Within DFT-r2SCAN, Ti53GaC27N27 (P1) is found to have a formation energy of -1.46 eV/atom.
TiNb7 (I4/mmm) was studied in DFT (LDA), where its formation energy equals 0.01 eV/atom.
HfSnO4 (Cmmm) was studied in DFT-HSE06, where its formation energy equals -2.64 eV/atom.
Within r2SCAN+U+rVV10, K3Mo2Cl9 (P63/m) is found to have a formation energy of -1.73 eV/atom.